Computed values

Q: What does GGA-PBEsol give for the band of the C-H stretch of CH3 bonded to N (the higher in wavenumber of 2 such; one mode per cell) at the reacting site after the step SiMe3(NMe2) → SiMe3* + NMe2* on bare monoclinic ZrO2(-111) (1.3 nm² cell) (remark: the product may have lower forms)?
A: The average bond length for the stretching mode is 1.105 Å.

Task: estimate the GGA-PBEsol result for perovskite CaTiO3 with 2 Sr for Ca and 2 Zr for Ti in 8 formula units (one quasi-random cell, stress-free, space group Cc) (remark: not checked against measurements).
Answer: maximum zone-center optical frequency ω_max for the 40-atom cell excluding LO-TO splitting 806 cm⁻¹

Q: What does r²SCAN give for a Ga atom (bonded to 5 O; 2.44 Å from the defect) at interstitial H (charge -1; as a hydroxyl; nearest metals Ga at 2.4 Å, Ga at 2.5 Å, In at 2.6 Å, In at 2.7 Å and Zn at 3.2 Å) in amorphous indium gallium zinc oxide with an atomic ratio of In:Ga:Zn = 3:1:2 (remark: such values missed their lab check; a learned potential made the glass; it may ionize in a larger cell; metals trap two of the electrons, and in HSE06 such forms are almost never as stable as charge +1)?
A: The gallium-71 quadrupolar coupling C_Q is 8.9 MHz and the EFG tensor asymmetry is 0.25.

Task: estimate the ωB97M-V//ωB97X-D3(BJ) result for the gas-phase silylation SiBr4 + Si2Cl6 → SiBr3SiCl3 + SiBrCl3 (remark: not checked against measurements).
Answer: ΔH‡ (298 K, singlet path, vs. separated reactants) 314.8 kJ mol⁻¹

Q: What does PBEsol ΔSCF on r2SCAN+rVV10 geometries give for a Mo atom (in C5MoO5; bonded to 5 C, and to 3 Co of the surface) of the adsorbed product of the step Mo(CO)6 → Mo(CO)5* + CO* on bare (0001)-oriented cobalt surface (θ = 1.19 nm⁻²) (remark: its lab check passed, but had no case like this; its calibration, in a metal, may not carry over; the product may have lower forms; less sure for a transition metal in a compound)?
A: The Mo 3d5/2 BE (vs. E_F, one-point calibration to experiment) is 227.62 eV.

Q: What does rev-vdW-DF2 give for solid Cr(C6H9)(C5H5)(CO)2 (C6H9 has SMILES C1=CCCC[CH-]1) (4 formula units per primitive cell of the P21/c molecular crystal)?
A: The mean r(Cr–C) is 2.125 Å, the shortest intermolecular C···H distance is 2.58 Å, the shortest intermolecular O···H distance is 2.42 Å, the nearest H–H distance between neighbouring molecules is 2.29 Å and the shortest intermolecular Cr···C distance is 4.36 Å.

Task: estimate the HSE06 on r2SCAN geometries result for a-SiO₂ of ordinary density, built by bond switching, containing one interstitial Rh atom (total charge -1, E_F halfway between the band edges, sample mean over cells with the metal at each cell's lowest-energy site) (remark: not checked against measurements; the glass is a bond-switching model).
Answer: solution energy relative to a free Rh atom 0.81 eV

Q: What does r2SCAN+rVV10 on r2SCAN geometries give for Co interstitial in a-Y₂Si₂O₇ (total charge +2, E_F halfway between the band edges, sample mean over cells with the metal at each cell's lowest-energy site) (remark: not checked against measurements; a learned potential made the glass)?
A: The E_sol (ref. bulk Co) is 1.14 eV and the solution energy relative to a free Co atom is -3.75 eV.